Simulation summary

1. PdCo3 (Cmmm): GGA-PBE (remark: doubtful: the average over energy may be far from the value at the Fermi level itself, and can even change the other way) electronic DOS in a window of about ±0.2 eV centered on the Fermi energy 1.240 states/eV per atom
2. TiSi (Cmmm, No. 65): GGA-PBE electronic DOS in a window of about ±0.2 eV centered on the Fermi energy 0.583 states/eV per atom, mean Fermi velocity ⟨v_F⟩ 4.376 10⁵ m/s